Q: What does PBEsol give for PbBiO2Cl (space group Cmcm) (-3% biaxial strain in the (100) plane) (remark: without LO-TO splitting)?
A: The top optical phonon is 547 cm-1.